First-principles data

W2RuCo2Si4 [P3m1] was studied in r²SCAN, where its ΔEf equals -0.21 eV atom⁻¹. AgIn2Br7 (silver indium bromide) [R-3m, No. 166] was studied in vdW-DF-cx, where its ΔEf equals -0.74 eV atom⁻¹.